Computed values

Crystal; Space group; Case; Functional; Remark; Result
WSi2; I4/mmm; randomly placed interstitial O atoms, 3.2 per 100 lattice sites, atoms at rest, averaged over directions; PBEsol + Kubo-Greenwood; "not checked against measurements; over 15% unsure, as the sampled cells differ; the extrapolation to zero broadening is over 20% unsure; the cells have too few levels near the Fermi level for a sure extrapolation; the host has few or slow carriers, so it may be off severalfold"; "ρ_res 121 μΩ·cm; ratio of residual resistivity ρ0 to defect content 38 μΩ cm per % of sites"
Si(NH2)3-N(SiH3)2 + NH3 reaction in water (Si–N bond breaking, silicon nitride cluster model); -; plus 3 explicit H2O, etchant conc. 1 M, proceeding associatively; ωB97M-V/SMD//B3LYP-D4; "this method missed its lab check; in ωB97M-V/SMD it lies below a neighboring minimum, so is no barrier from that side"; G_rel(TS2) at 25 °C (Si–N bond making, isolated reactants = 0) 65.7 kJ mol⁻¹
solution-phase process H2O2 + [SiH2(BH3)(SiH2OH)]⁻ → H2O + [SiH2(BH3)(OSiH2OH)]⁻ (solvent: water); -; 1 M undissociated species in pure water, implicit solvent only; ωB97M-V/SMD//B3LYP-D4; checked against only a few measurements; "ΔG_rxn at 25 °C -533.8 kJ mol⁻¹; reaction energy (electronic, no ZPE or thermal corrections) -555.4 kJ mol⁻¹"
zinc-blende SiGe; F-43m; Ga migration by the interstitial mechanism, an ordered alloy, path: the lowest for long-range travel, charge +1; DFT-HSE06; not checked against measurements; "migration barrier Em 1.45 eV; pressure derivative of the migration barrier, dE_m/dP 3.4 Å³; biaxial strain sensitivity of the activation energy for migration, (001) plane, tension positive -23 meV/%; min. dE_m/dε over orientations (uniaxial stress ∥ [110], tensile ε > 0) -63 meV/%; max. dE_m/dε over orientations (uniaxial stress ∥ [110], tensile ε > 0) 40 meV/%"